ZnTe (P6<sub>4</sub>22, No. 181) / an optimally tuned hybrid (PBE-based) / optimally tuned short-range exact-exchange fraction: 29.1 % / spread of the Wannier function used for tuning: 3.75 Å²
CsNaTiO<sub>3</sub> (Cmcm, No. 63) / hybrid DFT (HSE06) / calculated min. direct gap: 5.22 eV
MoO(P<sub>2</sub>O<sub>7</sub>) (P1, No. 1) / r²SCANh / calculated bandgap: 2.99 eV
RbBrCl<sub>2</sub> (R-3m, No. 166) / DFT (r2SCAN) / volume: 30.7 Å³/atom
Pd<sub>5</sub>AlI<sub>2</sub> (I4/mmm, No. 139) / DFT-PBE / heat of formation: -0.42 eV atom⁻¹
Na<sub>2</sub>Be<sub>2</sub>Si<sub>3</sub>O<sub>9</sub> (Pnma, No. 62) / DD-r²SCANH / lowest direct band-to-band transition energy minus band gap in DD-r2SCANH: 0.00 eV
FeAl3O6 (Pc) / r²SCAN+U / calculated bandgap: 2.98 eV
CsYb2I5 (I4/mcm) / r²SCAN+rVV10 / crystal density: 6.07 g/cc / formation energy with respect to competing phases: 54 meV atom⁻¹ / crystal binding energy relative to isolated atoms: 3.28 eV atom⁻¹
LuHf<sub>2</sub>TaO<sub>8</sub> (C2, No. 5) / DFT (r2SCAN) / net magnetization: 0.00 μ_B/atom
RbBr2F (P4/mmm) / r²SCAN+rVV10 / crystal density: 3.81 g/cc / formation energy with respect to competing phases: 5 meV atom⁻¹ / crystal binding energy relative to isolated atoms: 2.65 eV atom⁻¹
Ti4Fe5Co7 (P-43m) / DFT (r2SCAN) / volume: 12.3 Å³/atom
Lu<sub>4</sub>Ge<sub>2</sub>O (I4/mmm, No. 139) / DFT (r2SCAN) / modulus of rigidity: 53.9 GPa / Young's modulus E: 136 GPa
PdF<sub>3</sub> (R-3, No. 148) / DFT (r2SCAN) / energy cost of F<sub>2</sub> loss: 3.39 eV per molecule / weight fraction released as F<sub>2</sub> in the first step: 11.6 %
CsCo<sub>2</sub>F<sub>7</sub> (P4/mbm, No. 127) / DFT (r2SCAN) / volume: 14.8 Å³/atom
CoSn<sub>2</sub> (I4/mcm, No. 140) / DFT (r2SCAN) / heat of formation: 0.11 eV atom⁻¹
ordered Na<sub>0.75</sub>Li<sub>0.25</sub>BeF<sub>3</sub> (Ia-3, No. 206) / r²SCAN+rVV10 / volume: 9.3 Å³/atom
NiNbTe<sub>2</sub> (Pmna, No. 53) / r²SCAN+rVV10 / net magnetization: 0.00 μ_B/atom
Fe<sub>2</sub>CoRh (Fm-3m, No. 225) / DFT-PBE / max. atomic moment: 3.01 Bohr magnetons / spontaneous magnetization: 2.00 T / magnitude of the spin polarization at the Fermi level: 71 % / energy of the lowest non-ferromagnetic order relative to the ferromagnetic state: 101 meV per magnetic atom
MgVO<sub>3</sub> (P-1, No. 2), NM calculation / DFT-PBE / crystal density: 4.03 g/cc / crystal binding energy relative to isolated atoms: 5.74 eV atom⁻¹
Ti<sub>3</sub>Mn<sub>6</sub>ZnAl<sub>2</sub> (Immm, No. 71) / DFT-PBE / max. atomic moment: 2.05 Bohr magnetons / spontaneous magnetization: 0.71 T / magnitude of the spin polarization at the Fermi level: 77 % / energy of the lowest non-ferromagnetic order relative to the ferromagnetic state: 49 meV per magnetic atom
Tl(PF6)Ar2 (Fm-3m) / DD-RSH-CAM with spin-orbit coupling / calculated bandgap: 9.91 eV
LiCuFe2Se4 (I-4) / r²SCAN+rVV10 / heat of formation: -0.55 eV atom⁻¹
CoPd<sub>2</sub>O<sub>4</sub> (Imma, No. 74) / r²SCAN+U / max. atomic moment: 2.47 Bohr magnetons / spontaneous magnetization: 0.00 T / magnitude of the spin polarization at the Fermi level: 0.0 % / energy of the lowest non-ferromagnetic order relative to the ferromagnetic state: -9 meV per magnetic atom
c-Na<sub>3</sub>PSe<sub>4</sub> / hybrid DFT (HSE06) / calculated bandgap: 2.09 eV